DFT results

bare Cu(100), surface Cu atom (bonded to 8 Cu, and to C of the adsorbate; 0.1 Å above the adsorbate-free surface's top heavy atom; one of 3 alike) beside the adsorbed product of the step CoCp(CO)2 → Co(C5H5)(CO)* + CO*, coverage 0.99 per nm² | PBEsol ΔSCF on r²SCAN+rVV10 geometries (remark: its lab check passed, but had no case like this; the product may have lower forms) | Cu 2p3/2 core-level binding energy relative to E_F (calibrated against one experimental peak): 932.87 eV | Cu 2p3/2 binding energy shift relative to the substrate peak: 0.06 eV
Cu2O(111) (clean surface), surface Cu atom (bonded to 2 O, and to Si of the adsorbate; 0.3 Å below the adsorbate-free surface's top heavy atom) beside reacted Si2H6 (split into SiH3 (on Cu and O) and SiH3 (on Cu)), adsorbate coverage of 0.81 per nm² | r²SCAN ΔSCF on r²SCAN+rVV10 geometries (remark: its lab check passed, but had no case like this; another termination may be more stable; the surface is metastable, as it has a lower form; includes a rearrangement of the slab; its calibration, in a metal, may not carry over; other products may be lower; less sure for a transition metal in a compound) | Cu 2p3/2 binding energy (referenced to the vacuum level of the adsorbate-free surface, calibrated to one measured line): 937.76 eV